First-principles data

According to HSE06, CmCl3 (10-10) (P63/m) (19.1 Å thick layer) has a largest local magnetic moment (spin contribution) of 6.783 μB.
At the r²SCAN level, the (11-20) surface of SrY2S3 (P-3m1) (7.9 Å film) shows a mean nearest-neighbor separation of 2.745 Å, a distance between the top and bottom atomic planes of the slab of 6.104 Å and a shortest nearest-neighbor distance of 2.640 Å.